Within r2SCAN, a thin film exposing the (111) face of Pt (about 9 Å thick, with Co for the outermost Pt) is found to have a magnetic moment per atom of 1.2 μB/atom.
Within N12, H<sub>2</sub>MnOCl<sub>2</sub> (Pnma, no. 62) is found to have a magnetic moment per atom of 0.8 μB/atom.
UTi2O6 (C2/m) was studied in PBEsol+U, where its magnetic moment per atom equals 0.2 μB/atom.
Within r2SCAN, the (11-20) surface of RuCo3 (P-6m2) (3.8 Å film) is found to have a magnetic moment per atom of 1.7 μB/atom.
The (100) surface plane of Cs<sub>2</sub>AuMnBr<sub>6</sub> (I4/mmm, no. 139) (7.7 Å film) was studied in r2SCAN+rVV10, where its magnetic moment per atom equals 0.4 μB/atom.
Within r2SCAN, the (11-20) face of AtCoO6Pb (#149) (slab thickness = 7.8 Å) is found to have a magnetic moment per atom of 0.1 μB/atom.
NdSeF (P4/nmm, no. 129) was studied in PBEsol+SOC, where its magnetic moment per atom equals 1.0 μB/atom.
Within LDA, Cs2U2HfTiTe10 (P2/m) is found to have a magnetic moment per atom of 0.2 μB/atom.